We ran HSE06 on germanium-site arsenic (As_Ge) (site 2 of 2) in monoclinic Ba4Ge2O [P21/m] (12.5% As doping) and found that its mean density of states in a window of roughly ±0.4 eV centred on EF is 0.255 states/eV per atom.
We ran HSE06 on a neutral K vacancy in elpasolite-type K2LiFeF6 [Fm-3m] (30-atom cell) (remark: doubtful: the run may have ended in a false, metastable or unconverged electronic or spin state) and found that its calculated largest gap near EF is 3.437 eV, its calculated occupied-unoccupied gap is 0.000 eV and its maximum local spin moment is 4.252 μ_B.
We ran PBEsol on a neutral Si vacancy (site 2 of 2) in SiO2 [Pmma] (36-atom cell) and found that its net μ_spin per cell is 4 μ_B and its maximum local spin moment is 0.783 μ_B.
We ran SG4 on a neutral vacant scandium site (Va_Sc) in monoclinic Al4LaSc [C2/m] (36 atoms/cell) and found that its mean density of states in a window of roughly ±0.4 eV centred on EF is 0.570 states/eV per atom.
We ran PET-OMat-S (machine-learned potential) on Au substituting for Rh (site 1 of 2) in Ca2Rh4NiB4 [Fmmm] (1 in 12) and found that its substitution energy E_sub is 1.7 eV.
We ran HSE06 on copper-site bismuth (Bi_Cu) in delafossite CuO2Y [R-3m] (on 1 of 13 sublattice sites) and found that its calculated largest gap near EF is 1.448 eV, its calculated occupied-unoccupied gap is 1.375 eV and its net μ_spin per cell is 2 μ_B. In experiments on undoped CuO2Y (phase not stated), the optical gap is 3.5 eV.
When the (010) facet of monoclinic Ga2Sr2Zn [C2/m] (4.7 Å thick film) is calculated with HSE12 (remark: doubtful: it includes the strain energy of another functional's geometry), the surface formation energy is 0.7 J m-2.
When neutral cadmium on the tellurium site (Cd_Te) in wurtzite CdTe [P63mc] (Te-rich environment, 36 atoms per supercell) is calculated with PBEsol (remark: doubtful), the defect formation enthalpy ΔHf is 3.8 eV.